PBE0 gives tantalum replacing hafnium neighboring nitrogen replacing oxygen in monoclinic HfO2 (remark: the host may rearrange around N_O–Ta_Hf(+5)) a (3+/5+) charge transition level above the VBM of 1.28 eV.

r2SCAN gives a (1 2 1)-oriented surface of ZnInCrS4 [Imma, #74] (terminated by a half-occupied layer of S over a half-occupied layer of Cr, a half-occupied layer of S and S) an outward relaxation of surface S atoms relative to the slab center of -0.15 Å.